formula & symmetry & case & theory & defect formation energy [eV] \\
\hline
BaH2O7Br2 & C2/c & neutral O interstitial, 24-atom cell, from the pure elements & DFT (r2SCAN) & 1.10 \\
La4Zr3O12 & R-3 & neutral Zr vacancy (site 1 of 2), 38-atom cell, from the pure elements & DFT (PBEsol) & 16.08 \\
MgPb3S4 & R-3m & neutral Pb vacancy (site 1 of 2), 32-atom cell, from the pure elements & DFT (r2SCAN) & 2.53 \\
Zn₂CuPd₆ & Fmmm & neutral Cu on the Pd site (next to 2 Cu, 8 Pd and 2 Zn), 27-atom cell, from the pure elements & DFT (PBEsol) & 0.10 \\